First-principles data

monoclinic Ir1 Se6 Ti2 (C2/m) by r2SCAN+rVV10 → elastic constant (C11) 45.4 GPa, elastic constant (C12) 19.4 GPa, elastic constant (C13) 37.4 GPa, elastic constant (C22) 130 GPa, elastic constant (C23) 21.2 GPa, elastic constant (C33) 66.4 GPa